{"formula": "reaction Ti(C2H5)CpCl2* → TiCpCl2* + C2H5* on Al-terminated Al3Ti(110)", "xc": "rev-vdW-DF2", "remark": "the barrier may be far too high, as the path may not begin at the reactant's lowest pose", "Ti-C separation at the saddle point for the dissociating bond [Å]": 2.82, "transition-state imaginary-mode wavenumber with immobile slab atoms, sign dropped [cm^-1]": 15, "Bader charge on the adsorbate in the transition state (net) [e]": -1.20, "ΔE_ZPE‡ for the forward reaction [eV]": 0.04}
{"formula": "reaction Ti(N(CH3)2)2* + H* → Ti(N(CH3)2)* + HN(CH3)2* on Si/Ti-terminated C54-TiSi2(131) (axes a < b < c)", "xc": "rev-vdW-DF2", "remark": "the saddle has no imaginary mode on a rigid slab; the surface itself rearranges; the saddle is only one stage's, and another may be higher; DFT didn't follow the whole path", "Ti-C separation at the saddle point for the dissociating bond [Å]": 3.67, "transition-state N–H distance for the bond being formed [Å]": 1.03, "Bader charge on the adsorbate in the transition state (net) [e]": 0.54, "ΔE_ZPE‡ for the forward reaction [eV]": 0.21}
{"formula": "reaction Ti(N(CH3)2)2(Cp)* → Ti(N(CH3)2)2* + (Cp)* on Al-terminated γ-TiAl(110)", "xc": "rev-vdW-DF2", "remark": "the saddle has no imaginary mode on a rigid slab; DFT didn't follow the whole path", "Ti-C separation at the saddle point for the dissociating bond [Å]": 4.20, "Bader charge on the adsorbate in the transition state (net) [e]": -1.28, "ΔE_ZPE‡ for the forward reaction [eV]": -0.13}
{"formula": "reaction TiCpNCl* → TiNCl* + (Cp)* on N/Ti-terminated TiN(100)", "xc": "rev-vdW-DF2", "remark": "DFT didn't follow the whole path", "Ti-C separation at the saddle point for the dissociating bond [Å]": 3.08, "transition-state imaginary-mode wavenumber with immobile slab atoms, sign dropped [cm^-1]": 96, "Bader charge on the adsorbate in the transition state (net) [e]": -1.01, "ΔE_ZPE‡ for the forward reaction [eV]": -0.08}
{"formula": "the reaction Ti(C6H6)2* → Ti(C6H6)* + C6H6* on Si-terminated TiSi(210) (axes b < c < a)", "xc": "rev-vdW-DF2", "remark": "DFT didn't follow the whole path", "Ti-C separation at the saddle point for the dissociating bond [Å]": 2.35, "transition-state imaginary-mode wavenumber with immobile slab atoms, sign dropped [cm^-1]": 127, "Bader charge on the adsorbate in the transition state (net) [e]": 0.22, "ΔE_ZPE‡ for the forward reaction [eV]": -0.03}